## trigonal In2Se (P-3m1), (10-11) slab, 8.9 Å thin film
LDA results
remark: doubtful: it includes the strain energy of another functional's geometry
surface energy: 0.49 J/m²